First-principles data

NiBiO4 (I41md) was studied in vdW-DF-C09, where its D(E) averaged from about 0.4 eV below to about 0.4 eV above E_F equals 0.438 states/eV per atom, its DOS spin polarization near E_F equals -36.29 % and its largest local magnetic moment (spin contribution) equals 0.647 μB. The neutral Ta vacancy (VTa) in TaPtTe5 (P21/m) (28-atom supercell) was studied in LDA, where its D(E) averaged from about 0.4 eV below to about 0.4 eV above E_F equals 0.382 states/eV per atom. Within LDA, Co2Ni3Al5 (C2/m) is found to have a D(E) averaged from about 0.4 eV below to about 0.4 eV above E_F of 0.586 states/eV per atom. Within r²SCAN+rVV10, a neutral Cu-on-Zn antisite defect (CuZn) (next to 7 Cu and 1 Ni) in NiCu2Zn3 (P-3m1) (36-atom supercell) is found to have a D(E) averaged from about 0.4 eV below to about 0.4 eV above E_F of 0.342 states/eV per atom. An Au substitutional on Mg (AuMg) (14-fold site) in Mg3Ag4Al (I4/mmm) (6.67% Au substitution) was studied in r²SCAN+SOC, where its D(E) averaged from about 0.4 eV below to about 0.4 eV above E_F equals 0.236 states/eV per atom. The neutral Ge vacancy (VGe) (site 6 of 8) in TaMo2RuGe8 (Pm) (24-atom supercell) was studied in PBEsol, where its D(E) averaged from about 0.4 eV below to about 0.4 eV above E_F equals 0.417 states/eV per atom. A neutral Co vacancy (site 3 of 4) in Mn4Co8GaSi3 (R-3m) (48-atom cell) was studied in PBEsol, where its D(E) averaged from about 0.4 eV below to about 0.4 eV above E_F equals 0.451 states/eV per atom, its DOS spin polarization near E_F equals 69.46 %, its net spin magnetic moment per cell equals 54 μB and its largest local magnetic moment (spin contribution) equals 2.919 μB. Within r²SCAN, the neutral As vacancy (VAs) in PtAs (P-3m1) (36-atom supercell) is found to have a D(E) averaged from about 0.4 eV below to about 0.4 eV above E_F of 0.395 states/eV per atom. Sc2AgAuAl2 (P3) was studied in r²SCAN+D3(BJ)-ATM, where its D(E) averaged from about 0.4 eV below to about 0.4 eV above E_F equals 0.359 states/eV per atom. Within MS0, HfCoNiSi3 (R3m) is found to have a D(E) averaged from about 0.4 eV below to about 0.4 eV above E_F of 0.369 states/eV per atom. Within PBEsol, W substituting for La in LaCuO3 (R-3c) (1 in 8) is found to have a D(E) averaged from about 0.4 eV below to about 0.4 eV above E_F of 0.294 states/eV per atom. Within r²SCAN, a Pb substitutional on In (PbIn) (8-fold site) in ordered In0.5Al0.5As (Amm2) (on 1 of 12 sublattice sites) is found to have a D(E) averaged from about 0.4 eV below to about 0.4 eV above E_F of 0.284 states/eV per atom. Ca3Zn (Pnma) was studied in vdW-DF-cx, where its D(E) averaged from about 0.4 eV below to about 0.4 eV above E_F equals 1.048 states/eV per atom. delta-Pd2Al3 (P-3m1) was studied in MS0, where its D(E) averaged from about 0.4 eV below to about 0.4 eV above E_F equals 0.235 states/eV per atom. Within r²SCAN, a Br substitutional on Se (BrSe) (4-fold site) in orthorhombic copper(II) selenide (on 1 of 18 sublattice sites) is found to have a D(E) averaged from about 0.4 eV below to about 0.4 eV above E_F of 0.417 states/eV per atom. HfTi4C5 (I4/m) was studied in PBEsol, where its D(E) averaged from about 0.4 eV below to about 0.4 eV above E_F equals 0.160 states/eV per atom. Within MS-B86bl, a S substitutional on N (SN) in Sc4InGaN2 (P-6m2) (on 1 of 8 sublattice sites) is found to have a D(E) averaged from about 0.4 eV below to about 0.4 eV above E_F of 0.460 states/eV per atom. Within r²SCAN, a Sn substitutional on Sb (SnSb) (next to 3 Pt) in Ba2PtCuSb2 (P-6m2) (on 1 of 8 sublattice sites) is found to have a D(E) averaged from about 0.4 eV below to about 0.4 eV above E_F of 0.383 states/eV per atom. Within HSE06, a Cd substitutional on Mg (CdMg) in MgPt5As (P4/mmm) (on 1 of 4 sublattice sites) is found to have a D(E) averaged from about 0.4 eV below to about 0.4 eV above E_F of 0.332 states/eV per atom. A neutral Ti vacancy (site 4 of 4) in ZrNbTi6Si8 (P2/m) (32-atom cell) was studied in HSEsol, where its D(E) averaged from about 0.4 eV below to about 0.4 eV above E_F equals 0.421 states/eV per atom. Within PBEsol, Ca4CuGa (I422) is found to have a D(E) averaged from about 0.4 eV below to about 0.4 eV above E_F of 0.899 states/eV per atom. A neutral S vacancy (next to 2 Mo and 1 Zr) in Zr2WMoS8 (Pmm2) (24-atom cell) was studied in r²SCAN+D3(BJ), where its D(E) averaged from about 0.4 eV below to about 0.4 eV above E_F equals 0.452 states/eV per atom. Within HSE06, Ca6Al2O (C2/m) is found to have a D(E) averaged from about 0.4 eV below to about 0.4 eV above E_F of 0.576 states/eV per atom. YHfGe (P4/nmm) was studied in PBEsol, where its D(E) averaged from about 0.4 eV below to about 0.4 eV above E_F equals 0.805 states/eV per atom. Cr substituting for Cu in La2CuO4 (Cmce) (1 in 4) was studied in r²SCAN, where its D(E) averaged from about 0.4 eV below to about 0.4 eV above E_F equals 0.073 states/eV per atom, its DOS spin polarization near E_F equals 5.09 %, its net spin magnetic moment per cell equals 3.001 μB and its largest local magnetic moment (spin contribution) equals 2.462 μB. Within r²SCAN, a neutral Au interstitial in Ba2NiAuAs2 (P-6m2) (24-atom cell) (remark: doubtful: a label or description may not fit the structure that was computed) is found to have a D(E) averaged from about 0.4 eV below to about 0.4 eV above E_F of 0.321 states/eV per atom. CaLaPt4 (F-43m) was studied in OFR2, where its D(E) averaged from about 0.4 eV below to about 0.4 eV above E_F equals 0.587 states/eV per atom. Within OFR2, Fe2CoAuN (P4/mmm) is found to have a D(E) averaged from about 0.4 eV below to about 0.4 eV above E_F of 0.829 states/eV per atom, a DOS spin polarization near E_F of -63.24 %, a largest local magnetic moment (spin contribution) of 2.475 μB and an E_mix (ref. Co3AuN and Fe3AuN, both Pm-3m) of -5.867 meV/atom. Within PBEsol, neutral H at an interstitial site (H_i) in MgPd2Ga (P4/mmm) (32-atom supercell) is found to have a D(E) averaged from about 0.4 eV below to about 0.4 eV above E_F of 0.347 states/eV per atom. Within PBEsol, Ni substituting for Pd in Y2RhPd (P4/mmm) (1 in 8) is found to have a D(E) averaged from about 0.4 eV below to about 0.4 eV above E_F of 0.569 states/eV per atom. Within vdW-DF, the neutral Hf vacancy (Vac_Hf) (site 4 of 4) in VHf4TaC6 (P1) (36-atom supercell) is found to have a D(E) averaged from about 0.4 eV below to about 0.4 eV above E_F of 0.267 states/eV per atom. SrNi12B6 (R-3m) was studied in r²SCAN, where its D(E) averaged from about 0.4 eV below to about 0.4 eV above E_F equals 0.491 states/eV per atom.